a-In-Zn-O (cation ratio In:Zn = 5:1), Zn atom (bonded to 4 O; to 5 O without the defect; 3.75 Å from the defect) at interstitial H (charge -1; as a hydroxyl; nearest metals Zn at 2.2 Å, In at 2.4 Å, In at 2.5 Å, In at 2.7 Å and In at 3.1 Å) by DFT-r2SCAN (remark: not checked against measurements; a learned potential made the glass; the structure isn't a minimum in HSE06; it may ionize in a larger cell; metals trap two of the electrons, and in HSE06 such forms are almost never as stable as charge +1; includes a lasting rearrangement of the glass; without the cell's charged background, about 0.2 eV higher per unit of positive charge; with the core hole its sign may differ) => initial-state Zn 1s core-level shift (CLS) from the mean Zn binding energy in the defect-free film 0.01 eV, initial-state chemical shift of the Zn 1s XPS binding energy from the same atom's defect-free value 0.17 eV
non-crystalline In–Ga–Zn oxide with [In]:[Ga]:[Zn] = 1:3:6, Zn atom (bonded to 4 O; 2.69 Å from the defect) at interstitial H (charge -1; as a hydroxyl; nearest metals Zn at 2.4 Å, In at 2.6 Å, Ga at 2.6 Å, Ga at 2.6 Å and Zn at 2.7 Å) by DFT-r2SCAN (remark: not checked against measurements; a learned potential made the glass; metals trap two of the electrons, and in HSE06 such forms are almost never as stable as charge +1; without the cell's charged background, about 0.2 eV higher per unit of positive charge; with the core hole its sign may differ) => initial-state Zn 1s core-level shift (CLS) from the mean Zn binding energy in the defect-free film 0.24 eV, initial-state chemical shift of the Zn 1s XPS binding energy from the same atom's defect-free value 0.01 eV
a-In-Zn-O (cation ratio In:Zn = 1:5), Zn atom (bonded to 4 O; 3.68 Å from the defect) at an O vacancy holding one H (charge -1; as H on metal; the missing O was bonded to 4 Zn; nearest metals Zn at 1.9 Å, Zn at 1.9 Å, Zn at 2.0 Å, Zn at 2.5 Å and In at 3.0 Å) by DFT-r2SCAN (remark: not checked against measurements; a learned potential made the glass; it may ionize in a larger cell; metals trap two of the electrons, and in HSE06 such forms are almost never as stable as charge +1; without the cell's charged background, about 0.2 eV higher per unit of positive charge; with the core hole its sign may differ) => initial-state Zn 1s core-level shift (CLS) from the mean Zn binding energy in the defect-free film -0.34 eV, initial-state chemical shift of the Zn 1s XPS binding energy from the same atom's defect-free value -0.56 eV
a-In-Zn-O (cation ratio In:Zn = 1:3), Zn atom (bonded to 4 O; 3.13 Å from the defect) at interstitial H (charge -1; as H on metal; nearest metals Zn at 1.5 Å, Zn at 1.8 Å, Zn at 2.1 Å, Zn at 2.7 Å and Zn at 3.1 Å) by DFT-r2SCAN (remark: not checked against measurements; a learned potential made the glass; usually not the lowest form at this charge; without the cell's charged background, about 0.2 eV higher per unit of positive charge; with the core hole its sign may differ) => initial-state Zn 1s core-level shift (CLS) from the mean Zn binding energy in the defect-free film 0.17 eV, initial-state chemical shift of the Zn 1s XPS binding energy from the same atom's defect-free value -0.02 eV
non-crystalline In–Ga–Zn oxide with [In]:[Ga]:[Zn] = 1:2:1, Zn atom (bonded to 4 O; 3.94 Å from the defect) at an O vacancy holding one H (charge +1; as H on metal; the missing O was bonded to 2 In and 1 Ga; nearest metals Ga at 1.9 Å, In at 2.3 Å, In at 2.3 Å, Zn at 3.0 Å and In at 3.7 Å) by DFT-r2SCAN (remark: not checked against measurements; a learned potential made the glass; without the cell's charged background, about 0.2 eV higher per unit of positive charge; with the core hole its sign may differ) => initial-state Zn 1s core-level shift (CLS) from the mean Zn binding energy in the defect-free film 0.20 eV, initial-state chemical shift of the Zn 1s XPS binding energy from the same atom's defect-free value -0.04 eV
amorphous InGaZnO4 (cooled at 3 K/ps), Zn atom (bonded to 5 O; 3.15 Å from the defect) at interstitial H (charge +1; as a hydroxyl; nearest metals Ga at 2.5 Å, In at 2.7 Å, Ga at 2.9 Å, In at 3.1 Å and Zn at 3.1 Å) by DFT-r2SCAN (remark: not checked against measurements; a learned potential made the glass; without the cell's charged background, about 0.2 eV higher per unit of positive charge; with the core hole its sign may differ) => initial-state Zn 1s core-level shift (CLS) from the mean Zn binding energy in the defect-free film -0.13 eV, initial-state chemical shift of the Zn 1s XPS binding energy from the same atom's defect-free value 0.03 eV
a-In-Zn-O (cation ratio In:Zn = 1:1), Zn atom (bonded to 4 O; 3.08 Å from the defect) at an O vacancy holding one H (charge +1; as H on metal; the missing O was bonded to 1 In and 3 Zn; nearest metals In at 1.8 Å, Zn at 2.1 Å, Zn at 2.3 Å, Zn at 3.1 Å and Zn at 3.3 Å) by DFT-r2SCAN (remark: not checked against measurements; a learned potential made the glass; includes a lasting rearrangement of the glass; without the cell's charged background, about 0.2 eV higher per unit of positive charge; with the core hole its sign may differ) => initial-state Zn 1s core-level shift (CLS) from the mean Zn binding energy in the defect-free film 0.50 eV, initial-state chemical shift of the Zn 1s XPS binding energy from the same atom's defect-free value 0.35 eV
non-crystalline In–Ga–Zn oxide with [In]:[Ga]:[Zn] = 2:1:3, Zn atom (bonded to 4 O; to 5 O without the defect; 2.28 Å from the defect) at an O vacancy (charge +2; the missing O was bonded to 2 In and 1 Zn; nearest metals Zn at 2.3 Å, In at 2.3 Å, In at 2.8 Å, In at 3.1 Å and In at 3.2 Å) by DFT-r2SCAN (remark: not checked against measurements; a learned potential made the glass; without the cell's charged background, about 0.2 eV higher per unit of positive charge; with the core hole its sign may differ) => initial-state Zn 1s core-level shift (CLS) from the mean Zn binding energy in the defect-free film -0.20 eV, initial-state chemical shift of the Zn 1s XPS binding energy from the same atom's defect-free value 0.24 eV